DFT results

We ran r2SCAN+rVV10 on a C atom (in C2H5S; bonded to 3 H and C) of reacted EtSH (split into C2H5S (on Si) and H (on O)) on SiO2 (amorphous, dried, strained and exposed Si, free OH: 1.4/nm²) (surface coverage 0.69 nm⁻²) (remark: one small patch, and a learned potential made the glass; the surface is metastable, as it has a lower form; other products may be lower) and found that its bonded C–H distance is 1.09 Å, its length of the C–C bond is 1.51 Å and its height z (z = 0 at the top heavy atom of the adsorbate-free surface) is -0.8 Å.